Simulation summary

We ran SevenNet-0 (machine-learned potential) on L10 PdPt (P4/mmm) and found that its mixing enthalpy (reference states: Pd and Pt, both in space group Fm-3m) is -32.63 meV per atom.